First-principles data

vdW-DF3-opt2 predicts that a silver-on-ruthenium substitution (next to 8 Al, 2 Co, 1 Ni and 3 Ru) in Ru3CoNi2Al6 (Amm2) (1 in 6) (remark: doubtful: it includes the strain energy of another functional's geometry) has a substitution energy of 1.33 eV.

r²SCAN predicts that Mg9In4 (I4/m) has a lattice constant a of 11.39 Å and a lattice constant c of 4.508 Å.